First-principles data

Bi5Sb3S12 (space group No. 146) | r2SCAN+rVV10 | bulk modulus K 15 GPa